trigonal AgF₆GeTl (space group P312, #149), -3% (0001) biaxial strain | DFT-PBEsol (remark: without LO-TO splitting) | highest Γ-point phonon frequency: 571 1/cm
cubic Mn₃Si (space group Pm3̄n, #223) | DFT-PBEsol (remark: without LO-TO splitting) | highest Γ-point phonon frequency: 404 1/cm